the aqueous cleavage of the Ge-H bond of Ge(SiH3)2(OH)-H (a cluster model of SiGe) by OH⁻, 3 further explicit waters, etchant at 1 mol/L, associative path; PBE0-D3(BJ)/SMD//B3LYP-D4 (remark: this method missed its lab check; the change with temperature is unreliable; rough, as its top isn't a saddle; ωB97M-V's barriers for Ge and SiGe are far above those from measured etch rates); log₁₀(k_TST/s⁻¹) per bond (80 °C, [etchant] = 1 M) -3.7